{"formula": "(0001) corundum-type diindium trioxide surface", "sg": "R-3c, rhombohedral", "case": "4.9 Å film", "xc": "DFT-PBEsol", "surface energy [J/m²]": 1.25}
{"formula": "TaMoCo2", "sg": "Pmmm", "case": "(110) surface, 6.5 Å film", "xc": "DFT-PBEsol", "surface energy [J/m²]": 2.81}
{"formula": "(1 1 1) L12 NbRu3 surface", "case": "6.7 Å film", "xc": "DFT-PBE", "surface energy [J/m²]": 2.33}
{"formula": "(0001) hexagonal lanthanum sesquioxide surface", "case": "18.1 Å film", "xc": "DFT-PBEsol", "surface energy [J/m²]": 0.77}
{"formula": "(0 1 0) brookite titanium(IV) oxide surface", "case": "9.3 Å film", "xc": "PET-OMat-S+D3(BJ) (machine-learned potential)", "surface energy [J/m²]": 1.23, "measured": "TiO2 (brookite, Pbca): mean surface energy 1 J/m² (calorimetry)"}
{"formula": "(0 1 0) TiVO4 surface", "sg": "Cmmm, orthorhombic", "case": "13.0 Å film", "xc": "BLYP", "remark": "doubtful: it includes the strain energy of another functional's geometry", "surface energy [J/m²]": 0.16}
{"formula": "(11-20) delafossite copper indium oxide surface", "case": "8.4 Å film", "xc": "PBE+D3", "remark": "doubtful: it includes the strain energy of another functional's geometry", "surface energy [J/m²]": 1.11}
{"formula": "Mg2Hg2S3Se", "sg": "R3m", "case": "(11-20) surface, 8.4 Å film", "xc": "PET-OMAD-S (machine-learned potential)", "surface energy [J/m²]": 0.36}